DFT results

When Bi₂PbAgRb₄ (Pma2) is calculated with DFT (PBEsol), the ρ is 5.48 g/cm^3 and the DOS at the Fermi level is 0.12 per eV per atom.